Compound & Space group & System & Theory & Density of states within about 0.4 eV of the Fermi level [states/eV per atom] \\
\hline
CuYSi & P6_3/mmc, no. 194 & point defect Zn(Si), substituted fraction x = 1/8 & HSE & 0.323 \\